First-principles data

Task: estimate the DFT-r2SCAN result for the (100) face of Mn3Rh4PdAgIn3 (I-4m2).
Answer: work function Φ 4.3 eV

Q: What does r2SCAN+rVV10 give for the (113) surface of Ru4ZnAl2Sn (P4/mmm)?
A: The work function Φ is 4.7 eV.

Q: What does r2SCAN+rVV10 give for the (21-30) surface of CsMo3Se3 (P63/m)?
A: The work function Φ is 3.3 eV.

Q: What does r2SCAN+rVV10 give for the (110) face of LiRh4In5 (C2/m)?
A: The work function Φ is 4.0 eV.